## orthorhombic ScSn₂ (space group Cmcm)
DFT (LDA) results
formation energy: -0.54 eV atom⁻¹

## HfZrSn2Se8 (space group I-4m2)
DFT (PBEsol) results
formation energy: -0.65 eV atom⁻¹

## hexagonal SrPt₃Ga₂ (space group P6/mmm)
rSCAN results
formation energy: -0.94 eV atom⁻¹

## orthorhombic FrTlInCl₃ (space group Cmmm)
PET-MAD-S 1.6 (machine-learned potential) results
formation energy: -1.41 eV atom⁻¹

## BaMg2Ag4 (space group I4/mmm)
DFT (LDA) results
formation energy: -0.24 eV atom⁻¹

## ZnHfS2O (space group Cc)
DFT (r2SCAN) results
formation energy: -1.84 eV atom⁻¹

## monoclinic MgZn₅SSe₅ (space group Cm)
DFT (PBEsol) results
formation energy: -0.65 eV atom⁻¹

## orthorhombic Hf₂SiGe (space group Pmn2₁)
OFR2 results
formation energy: -0.73 eV atom⁻¹

## Fr2CsCuF6 (space group Fm-3m)
DFT (LDA) results
remark: doubtful: it includes the strain energy of another functional's geometry
formation energy: -2.43 eV atom⁻¹

## trigonal RbScS₂O₈ (space group P3̄m1)
DFT (LDA) results
formation energy: -2.39 eV atom⁻¹

## PdCuZnAl (space group F-43m)
r2SCAN+rVV10 results
formation energy: -0.47 eV atom⁻¹

## monoclinic TlAsF₄ (space group C2)
DFT (PBEsol) results
formation energy: -2.01 eV atom⁻¹